Computed values

| Crystal | Space group | System | Functional | Linear-response Néel temperature T_N [K] | expt. |
|---|---|---|---|---|---|
| K2Fe2TiO6 | C222_1, no. 20 | transition: Néel | r2SCAN+U linear response, Monte Carlo | 433 | - |
| RbAgFeF6 | Cccm, no. 66 | transition: Néel | r2SCAN+U linear response, Monte Carlo | 285 | - |
| V4O9(OH) | Aem2, no. 39 | transition: Néel | r2SCAN+U linear response, Monte Carlo | 9.0 | - |
| BaYCuFeO5 | I4/mmm, no. 139 | - | r2SCAN linear response, Monte Carlo | 428 | BaYCuFeO5 (layered perovskite): Néel temperature = 440 K (collinear commensurate order, spiral order below about 230 K) |
| La5Mn3N8 | Pmmm | transition: Néel | r2SCAN linear response, Monte Carlo | 363 | - |
| BaMn2N2 | I4/mmm | transition: Néel | r2SCAN linear response, Monte Carlo | 1074 | - |
| α-Fe2O3 | - | transition: Néel | r2SCAN+U linear response, Monte Carlo | 820 | Néel temperature = 950 K (α, corundum, canted spin structure) |